Calculated properties

We ran optB88-vdW on Ba2AgSb (space group Fm-3m) ((001) in-plane biaxial strain of +1.5%) and found that its lowest ω_opt(Γ) (< 0 if imaginary) is 59.83 cm^-1.